HSE06+D3 gives BaCuO2 (C2, No. 5) a computed least direct gap of 2.53 eV, a density of 5.52 g/cm³ and an energy above competing phases of 300 meV/atom.
r2SCAN+DMFT at 600 K with a fixed double counting, paramagnetic gives Ca2Fe3RuSi4 (P1, No. 1) (double counting: fixed, bands: r2scan, kelvin: 600) a paramagnet's gap by DMFT of 0.0 eV, a paramagnet's largest lasting local moment along one axis by DMFT of 0.99 μB and a largest instantaneous local moment along one axis by DMFT of 1.94 μB.
r2SCAN+rVV10 predicts that Cs4SnTe4 (P-43m, No. 215) has a bulk modulus of 13 GPa.
r2SCAN predicts that Th4Mn2Ni8Be3Si3As4N4 (I4/mmm, No. 139) has a density of 7.95 g/cm³, an energy above competing phases of 203 meV/atom, a cohesive energy of 5.26 eV/atom and a states at Fermi level of 0.30 per eV per atom.
r2SCAN+U gives TiIrF5 (C2/m, No. 12) a density of 5.53 g/cm³ and an energy above competing phases of 75 meV/atom.
r2SCAN gives Nb15Fe16Sb16 (I-43m) a computed band gap of 0.0 eV.
r2SCAN+U predicts that Rb3LiMn2ScF11 (C2/m, No. 12) has a magnetic moment of 0.0 μB/atom.
r2SCAN gives Cu4Si3 (P-3m1, No. 164) a density of 5.70 g/cm³, an energy above competing phases of 120 meV/atom, a cohesive energy of 4.16 eV/atom and a states at Fermi level of 0.22 per eV per atom.
r2SCAN predicts that Ba2ReO3N (Cmcm, No. 63) has a density of 8.07 g/cm³, an energy above competing phases of -12 meV/atom, a cohesive energy of 5.73 eV/atom and a states at Fermi level of 0.32 per eV per atom.
r2SCAN+rVV10 gives CaLaYPo4 (Cm, No. 8) a shear modulus of 18 GPa and a Young's modulus of 44 GPa.
r2SCAN+rVV10 gives AgGeSb2 (Cc) a density of 6.87 g/cm³, an energy above competing phases of 55 meV/atom, a cohesive energy of 3.15 eV/atom and a states at Fermi level of 0.18 per eV per atom.
PBEsol predicts that Sr3NiPd8 (P-6m2) has a density of 8.81 g/cm³, an energy above competing phases of 33 meV/atom and a states at Fermi level of 0.74 per eV per atom.